Simulation summary

When Ag2HgGeTeS3 (P1, No. 1) is calculated with r²SCAN, the density is 5.920 g/cm³, the mean distance to the nearest neighbour is 2.400 Å, the lattice constant a is 5.872 Å, the lattice constant b is 6.046 Å, the lattice constant c is 6.950 Å and the mean distance from Te to its 4 nearest neighbours is 2.748 Å. When Ti3Cr3Si2 (R32, No. 155) is calculated with r²SCAN, the density is 5.593 g/cm³, the mean distance to the nearest neighbour is 2.424 Å, the lattice constant a is 6.706 Å, the lattice constant c is 8.136 Å, the mean distance from Ti to its 14 nearest neighbours is 2.754 Å and the mean distance from Cr to its 14 nearest neighbours is 2.741 Å.